First-principles data

Formula	Symmetry	Functional	Compression modulus [GPa]
cubic NaCaBi	F-43m	LDA	29